Calculated properties

* Ni3Pt2Fe3 (No. 47), (010) in-plane biaxial strain of -0.5%: GGA-PBE DOS within ~0.2 eV of E_F 0.648 states/eV per atom, electron spin polarization in an energy window around E_F -44.91 %, maximum local spin moment 2.930 μB
* Ti4VCN4 (R3m): GGA-PBE DOS within ~0.2 eV of E_F 0.468 states/eV per atom
* Ni3ISn2N (No. 160): GGA-PBEsol DOS within ~0.2 eV of E_F 0.465 states/eV per atom
* RhNiAl2 (P4/mmm), -1.2% biaxial strain in the (001) plane: RPBE DOS within ~0.2 eV of E_F 0.427 states/eV per atom, mean magnitude of the group velocity on the Fermi surface 4.773 10⁵ m/s, ΔE vs. the undeformed cell 1.573 meV/atom, average in-plane stress (tensile positive) -1.831 GPa
* BiIn3Ag3Sb (No. 25): r²SCAN (remark: doubtful: the k-mesh, or the interpolation on it, may be too coarse) DOS within ~0.2 eV of E_F 0.357 states/eV per atom
* NbTiMo2N4 (No. 47), using the Hf2TiNbN4 cell parameters: LAK DOS within ~0.2 eV of E_F 0.630 states/eV per atom
* HfTe2 (P-3m1): LDA DOS within ~0.2 eV of E_F 0.309 states/eV per atom, mean magnitude of the group velocity on the Fermi surface 5.225 10⁵ m/s
* tetragonal Pt2Si: r²SCAN DOS within ~0.2 eV of E_F 0.234 states/eV per atom, mean magnitude of the group velocity on the Fermi surface 11.17 10⁵ m/s